Simulation summary

r2SCAN+U run on CoCaSr3O6 (#167) finished: EFG tensor eigenvalue Vzz for Sr = -8.41 ×10²¹ V/m², Sr quadrupolar asymmetry parameter ηQ = 0.42, Sr quadrupolar coupling constant CQ (absolute value) = 62.0 MHz, frequency of the uppermost Sr NQR line = 10.2 MHz, EFG tensor eigenvalue Vzz for Ca = -7.35 ×10²¹ V/m², Ca quadrupolar asymmetry parameter ηQ = 0.03
r2SCAN+rVV10 run on Ba3Pd2Sb3 (Cmcm) finished: EFG tensor eigenvalue Vzz for Pd = 3.91 ×10²¹ V/m², Pd quadrupolar asymmetry parameter ηQ = 0.76, Pd quadrupolar coupling constant CQ (absolute value) = 62.4 MHz, frequency of the uppermost Pd NQR line = 17.2 MHz
DFT-r2SCAN run on Mg4BaSi3 (#123) finished: EFG tensor eigenvalue Vzz for Ba = 7.95 ×10²¹ V/m², Ba quadrupolar asymmetry parameter ηQ = 0.00, Ba quadrupolar coupling constant CQ (absolute value) = 45.4 MHz, frequency of the uppermost Ba NQR line = 22.7 MHz, EFG tensor eigenvalue Vzz for Mg = 0.25 ×10²¹ V/m², Mg quadrupolar asymmetry parameter ηQ = 0.52
DFT-r2SCAN run on Ga4InPt3Ba2 (#115) finished: EFG tensor eigenvalue Vzz for Ba = 2.46 ×10²¹ V/m², Ba quadrupolar asymmetry parameter ηQ = 0.16, Ba quadrupolar coupling constant CQ (absolute value) = 14.0 MHz, frequency of the uppermost Ba NQR line = 7.04 MHz, EFG tensor eigenvalue Vzz for In = -8.02 ×10²¹ V/m², In quadrupolar asymmetry parameter ηQ = 0.00
DFT-r2SCAN run on Ru2SrBaGe2 (#99) finished: EFG tensor eigenvalue Vzz for Ba = -3.43 ×10²¹ V/m², Ba quadrupolar asymmetry parameter ηQ = 0.00, Ba quadrupolar coupling constant CQ (absolute value) = 19.5 MHz, frequency of the uppermost Ba NQR line = 9.77 MHz, EFG tensor eigenvalue Vzz for Sr = -0.12 ×10²¹ V/m², Sr quadrupolar asymmetry parameter ηQ = 0.00
DFT-r2SCAN run on Lu3Ga5O12 garnet finished: EFG tensor eigenvalue Vzz for Lu = 8.59 ×10²¹ V/m², Lu quadrupolar asymmetry parameter ηQ = 0.75, Lu quadrupolar coupling constant CQ (absolute value) = 725 MHz, frequency of the uppermost Lu NQR line = 146 MHz, EFG tensor eigenvalue Vzz for O = 5.36 ×10²¹ V/m², O quadrupolar asymmetry parameter ηQ = 0.63
DFT-r2SCAN run on Zn3CaBa3 (#63) finished: EFG tensor eigenvalue Vzz for Ca = 3.51 ×10²¹ V/m², Ca quadrupolar asymmetry parameter ηQ = 0.44, Ca quadrupolar coupling constant CQ (absolute value) = 3.46 MHz, frequency of the uppermost Ca NQR line = 0.727 MHz
DFT-r2SCAN run on InTiZr3 (#63) finished: EFG tensor eigenvalue Vzz for Ti = 0.67 ×10²¹ V/m², Ti quadrupolar asymmetry parameter ηQ = 0.47, Ti quadrupolar coupling constant CQ (absolute value) = 4.00 MHz, frequency of the uppermost Ti NQR line = 0.839 MHz, EFG tensor eigenvalue Vzz for In = 6.48 ×10²¹ V/m², In quadrupolar asymmetry parameter ηQ = 0.67
r2SCAN+U run on Cu3PbRb4F12 (#229) finished: EFG tensor eigenvalue Vzz for Rb = 5.48 ×10²¹ V/m², Rb quadrupolar asymmetry parameter ηQ = 0.00, Rb quadrupolar coupling constant CQ (absolute value) = 17.7 MHz, frequency of the uppermost Rb NQR line = 8.85 MHz, EFG tensor eigenvalue Vzz for Pb = 0.00 ×10²¹ V/m², EFG tensor eigenvalue Vzz for Cu = 28.8 ×10²¹ V/m²
r2SCAN+U run on CoTiP2O8 (#2) finished: EFG tensor eigenvalue Vzz for Co = 9.34 ×10²¹ V/m², Co quadrupolar asymmetry parameter ηQ = 0.36, Co quadrupolar coupling constant CQ (absolute value) = 94.9 MHz, frequency of the uppermost Co NQR line = 20.1 MHz, EFG tensor eigenvalue Vzz for Ti = 5.57 ×10²¹ V/m², Ti quadrupolar asymmetry parameter ηQ = 0.74
r2SCAN+rVV10 run on Sn2InAcBr8 (#2) finished: EFG tensor eigenvalue Vzz for Sn = -10.2 ×10²¹ V/m², Sn quadrupolar asymmetry parameter ηQ = 0.15
DFT-r2SCAN run on BaGa4Al3 (P4/mmm) finished: EFG tensor eigenvalue Vzz for Ba = -1.06 ×10²¹ V/m², Ba quadrupolar asymmetry parameter ηQ = 0.00, Ba quadrupolar coupling constant CQ (absolute value) = 6.05 MHz, frequency of the uppermost Ba NQR line = 3.03 MHz, EFG tensor eigenvalue Vzz for Ga = -4.91 ×10²¹ V/m², Ga quadrupolar asymmetry parameter ηQ = 0.01
DFT-r2SCAN run on A15 V3As finished: EFG tensor eigenvalue Vzz for V = -0.83 ×10²¹ V/m², V quadrupolar asymmetry parameter ηQ = 0.00, V quadrupolar coupling constant CQ (absolute value) = 1.05 MHz, frequency of the uppermost V NQR line = 0.225 MHz, EFG tensor eigenvalue Vzz for As = 0.00 ×10²¹ V/m²
DFT-r2SCAN run on NbCuTe2 (#11) finished: EFG tensor eigenvalue Vzz for Cu = 2.05 ×10²¹ V/m², Cu quadrupolar asymmetry parameter ηQ = 0.51, Cu quadrupolar coupling constant CQ (absolute value) = 10.9 MHz, frequency of the uppermost Cu NQR line = 5.70 MHz, EFG tensor eigenvalue Vzz for Nb = -4.11 ×10²¹ V/m², Nb quadrupolar asymmetry parameter ηQ = 0.45
DFT-r2SCAN run on Hf2TiNi2Pt2As4 (Pm) finished: EFG tensor eigenvalue Vzz for Ti = -1.69 ×10²¹ V/m², Ti quadrupolar asymmetry parameter ηQ = 0.74, Ti quadrupolar coupling constant CQ (absolute value) = 10.1 MHz, frequency of the uppermost Ti NQR line = 2.04 MHz
DFT-r2SCAN run on Bi2AuPd3Sb6 (#148) finished: EFG tensor eigenvalue Vzz for Pd = -1.59 ×10²¹ V/m², Pd quadrupolar asymmetry parameter ηQ = 0.22, Pd quadrupolar coupling constant CQ (absolute value) = 25.4 MHz, frequency of the uppermost Pd NQR line = 7.55 MHz, EFG tensor eigenvalue Vzz for Bi = 2.85 ×10²¹ V/m², Bi quadrupolar asymmetry parameter ηQ = 0.00